DFT results

Crystal	Method	Interfacial distance [Å]
Ni(111)/rutile-type RuO2(110) interface	r²SCAN+rVV10	1.28
Li(110) on NiSi(111) (MnP structure)	r²SCAN+rVV10	1.19
La(111)/MnP-type PdSi(011) interface	r²SCAN+rVV10	1.88
Cr(110) on Mo2N(001) (anti-anatase structure)	r²SCAN+rVV10	1.95
Cu(001)/Si3N4(10−10) (β-silicon nitride type) interface	r²SCAN+rVV10	1.73
Ir(111)/TaN-ended TaN(10−11) (tungsten carbide type) interface	r²SCAN+rVV10	2.14
Mo(110)/Ti-ended orthorhombic perovskite-type CaTiO3(010) interface	r²SCAN+rVV10	1.65
Ni(111)/FeB-type TiSi(001) interface	r²SCAN+rVV10	1.67
Ta(110)/molybdenum disilicide-type WSi2(101) interface	r²SCAN+rVV10	1.93
Au(001)/Al-ended γ-LiAlO2-type LiAlO2(101) interface	r²SCAN+rVV10	1.67
Ti(0001) on Ta-ended TaN(10−12) (tungsten carbide structure)	r²SCAN+rVV10	1.95
Ti(0001) on TaN(001) (rock salt structure)	r²SCAN+rVV10	1.29